Calculated properties

DFT (LDA) gives H4FeO2Br2 [C2/m, No. 12] (spin-parallel state) an average volume per atom of 12 Å³/atom. rev-vdW-DF2 predicts that ditellurium iodide [C2/m, No. 12] (+6.75% shear, axes [001] and [010]) has a strain energy per atom of 7.221 meV atom⁻¹ and a stress in shear of 0.888 GPa.